First-principles data

Stillinger-Weber (force field) run on Cd3Zn3S2Se4 in #156, +1.6% uniaxial strain parallel to [1-100] finished: energy relative to the unstrained structure = 1.774 meV/atom, stress along the uniaxial loading direction (positive for tension) = 1.492 GPa
r2SCAN meta-GGA run on bixbyite In2O3 in Ia-3, +3% biaxial strain in the (111) plane, other dimensions held (remark: doubtful: two programs disagree under PBEsol) finished: energy relative to the unstrained structure = 25.63 meV/atom
optPBE-vdW run on tetragonal BaPbO3, +2% biaxial strain parallel to (100) finished: energy relative to the unstrained structure = 6.209 meV/atom, mean in-plane stress (negative in compression) = 3.097 GPa
rigid-ion Morse (force field) run on Ruddlesden-Popper Sr2TiO4, +1.2% shear deformation between [110] and [001] finished: energy relative to the unstrained structure = 0.304 meV/atom, shear stress σ_s = 0.617 GPa
GFN1-xTB (tight binding) run on Ga4AlP4As in #44, -1.6% biaxial strain parallel to (010) finished: energy relative to the unstrained structure = 4.969 meV/atom, mean in-plane stress (negative in compression) = -2.249 GPa
DFT (PBEsol) run on dolomite-type BaB2SnO6, -1.5% biaxial strain parallel to (0001) finished: energy relative to the unstrained structure = 3.339 meV/atom, mean in-plane stress (negative in compression) = -2.748 GPa
HSE06 hybrid DFT run on PtNiCuAl3 in #156, -1.2% uniaxial strain parallel to [1-100] (remark: doubtful) finished: energy relative to the unstrained structure = 1.033 meV/atom
r2SCAN meta-GGA run on Ag2HgSiSe3Te in #8, +1.5% biaxial strain parallel to (001), zero out-of-plane strain finished: energy relative to the unstrained structure = 3.555 meV/atom, mean in-plane stress (negative in compression) = 1.360 GPa